alpha-cristobalite SiO₂ (101) surface, single silanol coverage 4.9 /nm², reaction O-H* + AlMe3 → O-AlMe2* + CH4 (first ligand exchange), slab model with a 1.63 nm² lateral cell
functional: rev-vdW-DF2//r2SCAN+rVV10
remark: r2SCAN+rVV10 missed its lab check on barriers
activation barrier from the adsorbed state: 0.47 eV
transition-state energy relative to the separated reactants: -0.46 eV
Ea,rev (from adsorbed products): 1.97 eV

non-crystalline Al₂O₃ with 7.2 surface OH groups per square nanometer, reaction Hf(MeCp)2Me(OMe) → Hf(MeCp)2(OMe)* + Me* (Hf(MeCp)2Me(OMe) = methoxo(methyl)bis(methylcyclopentadienyl)hafnium), 2.22 nm² of surface per supercell
functional: ωB97M-V//r2SCAN+rVV10
remark: r2SCAN+rVV10 missed its lab check on barriers; includes a rearrangement of the surface; one patch of a glass that a learned potential made; the slab has a lower form
Ea from the adsorbed state: 1.19 eV

Si(001)-(2×1) with SB steps having rebonded edges and H passivation away from the reaction site, reaction Sb(CH3)3(g) → Sb(CH3)2* + CH3* (dissociative adsorption) at two neighbouring rebonded atoms at a step's foot (bare Si and bare Si), slab model with a 4.73 nm² lateral cell
functional: rev-vdW-DF2//r2SCAN+rVV10
remark: r2SCAN+rVV10 missed its lab check on barriers
activation barrier from the adsorbed state: 1.22 eV
transition-state energy relative to the separated reactants: -0.28 eV
reverse barrier: 2.77 eV

otherwise H-covered Si(001)-2×1, reaction Br* + H* → HBr(g) (recombinative desorption) at the two atoms of one dimer (Si-Br and Ge-H), 2.36 nm² cell
functional: ωB97M-V//r2SCAN+rVV10
remark: r2SCAN+rVV10 missed its lab check on barriers; no saddle was found
barrier height: 2.88 eV

amorphous Si3N4 with 4.3 F and 4.3 NH per nm², reaction aniline → NHPh* + H* (by N-H scission, opening one of the surface's Si-N bonds), 1.16 nm² cell
functional: rev-vdW-DF2//r2SCAN+rVV10
remark: r2SCAN+rVV10 missed its lab check on barriers; its edge-sharing tetrahedra may be unusually reactive; one patch of a glass that a learned potential made; the slab has a lower form
Ea from the adsorbed state: 1.06 eV
transition-state energy relative to the separated reactants: 0.22 eV

amorphous HfO2 with 6.7 F per nm², ligand transfer F* + Zn(C2H5)2 → C2H5* + ZnF(C2H5), which hands C2H5 to a top Hf atom (originally bonded to 5 F and 1 O), 1.19 nm² cell
functional: RPBE//r2SCAN+rVV10
remark: r2SCAN+rVV10 missed its lab check on barriers; a higher saddle may lie on the way; one patch of a glass that a learned potential made; the barrier may be largely the molecule's release from another site; the surface is metastable, as it has a lower form
intrinsic activation energy (relative to the adsorbed reactant): 1.04 eV
transition-state energy relative to the separated reactants: 1.54 eV
reverse activation barrier relative to the adsorbed products: 0.60 eV
max_(i<j) (Ej − Ei) along the reaction path, including desorption: 1.54 eV

bare Cu(111), reaction MoOCl4 → MoOCl3* + Cl*, 0.88 nm² cell
functional: RPBE//r2SCAN+rVV10
remark: r2SCAN+rVV10 missed its lab check on barriers
Ea from the adsorbed state: 0.35 eV
transition-state energy relative to the separated reactants: 0.00 eV

bare TiN(100) surface, reaction Mo(C6H6)2 → C12H11Mo* + H* (by C-H scission, on the surface's metal atoms) at a full inhibitor layer of butanethiol (bound by BuSH → C4H9S* + ½ H2; 5.6 per nm²), 1.78 nm² of surface per supercell
functional: optB88-vdW//r2SCAN+rVV10
remark: not checked against measurements; from a constrained structure, not a true saddle; its electronic state is in doubt; the inhibitors move aside, over an unknown barrier; the reference layer relaxed to a lower form
Ea from the adsorbed state: 7.12 eV

uncovered Mo(110) surface, reaction W(CO)6 → W(CO)5* + CO* (dissociative adsorption), slab model with a 1.12 nm² lateral cell
functional: r2SCAN+rVV10
remark: this method missed its lab check on barriers
activation barrier from the adsorbed state: 0.07 eV
transition-state energy relative to the separated reactants: -5.24 eV
reverse barrier: 0.52 eV

clean Si(001)-(2×1) surface, εxx = εyy = −1.5%, reaction Te (adatom) + Si (top layer) → Te (top layer) + Si (adatom) (an adatom's exchange into the top layer), slab model with a 2.29 nm² lateral cell
functional: r2SCAN+rVV10
remark: not checked against measurements
barrier height: 1.93 eV
reverse barrier: 1.13 eV

otherwise clean Ge(001)-2×1 under −1.5% in-plane strain, reaction Cl* + H* → HCl(g) (recombinative desorption) at the two atoms of one dimer (Ge-Cl and Ge-H), slab model with a 2.48 nm² lateral cell
functional: RPBE//r2SCAN+rVV10
remark: r2SCAN+rVV10 missed its lab check on barriers
barrier height: 1.42 eV
Ea,rev (from adsorbed products): 0.12 eV
ΔE‡_overall, largest rise from any state to a subsequent one, desorption step included: 1.42 eV